Task: estimate the r2SCAN+D4 result for MoTe2O7 (space group Pmn21).
Answer: E_f -1.5 eV per atom

Task: estimate the r2SCAN+rVV10 result for Bi2MgI2 (space group P-3m1).
Answer: E_f -0.7 eV per atom

Q: What does r²SCAN give for LuCo2B2C (space group I4/mmm)?
A: The E_f is -0.4 eV per atom.

Q: What does r²SCAN give for Na2CuAs (space group Cmcm)?
A: The E_f is -0.5 eV per atom.